First-principles data

SnAsO4 in I-4m2 by optB88-vdW → formation energy from the elements -1.23 eV per atom
CaLu2TiP4 in P2/m by r2SCAN → formation energy from the elements -1.43 eV per atom
Hf5Zn in P4/mmm by PBEsol (remark: without LO-TO splitting) → ω_max(Γ) 170 1/cm
Ca2OPo in P4/nmm by RS-DDH → calculated band gap Eg 2.70 eV
PtGe in P63/mmc by PBEsol (remark: doubtful) → average Fermi velocity 7.829 10⁵ m/s
ScPt5Sb in P4/mmm, at 4.5 GPa by PET-OMat-S (machine-learned potential) → average volume per atom 17.2 Å³/atom
Ag7Pt2 in I4/mmm by PET-OMat-S (machine-learned potential) → average volume per atom 17.1 Å³/atom
CsCl-type CdTe by HSE06 → calculated band gap Eg 0.00 eV [experimental value: CdTe (phase not stated): band gap 1.5 eV (rounded value)]
GdCoPb5 in P4/mmm, +2% biaxial strain in the (001) plane, other dimensions held by r2SCAN → net spin moment 1.21 μ_B/atom
CsNa2TaSe3O in Cm, at 1 GPa by r2SCAN → orientationally averaged effective hole mass (harmonic average) 1.171 m0
C4HN5 in P21/c by HISS → calculated band gap Eg 5.64 eV
Fe5Pt6Ni in Cmmm by r2SCAN → average volume per atom 13.8 Å³/atom
Sr4AuZn3 in Pmm2 by vdW-DF-C09 → average volume per atom 29.0 Å³/atom
Pd4Cd3Al in I4/mmm by LDA → formation energy from the elements -0.53 eV per atom
LaYGeN2O2 in P3m1 by WC → average volume per atom 16.7 Å³/atom
NbO3 in P21/m by HSE06+D3(BJ) → calculated band gap Eg 0.00 eV
hexagonal GdPdAl by r2SCAN → formation energy from the elements -0.85 eV per atom
In3GaPSb3 in Pm by optB88-vdW (remark: doubtful: it includes the strain energy of another functional's geometry) → formation energy from the elements -0.11 eV per atom
Ta11Mo in Immm by HSE06 → calculated band gap Eg 0.00 eV
GeScGaTe4, sheet by r2SCAN → formation energy from the elements -0.55 eV per atom
CaPdSi3 in Cmmm by PBEsol → average DOS within approximately ±0.2 eV of the Fermi level 0.326 states/eV per atom
Mg4NiPd2Ag in R-3m by WC → average DOS within approximately ±0.2 eV of the Fermi level 0.425 states/eV per atom
RuAl2 in Cmcm by AM05 → formation energy from the elements -0.60 eV per atom
Y2MnAl4Ge2 in I4/mmm by SevenNet-0 (machine-learned potential) → formation energy from the elements -0.59 eV per atom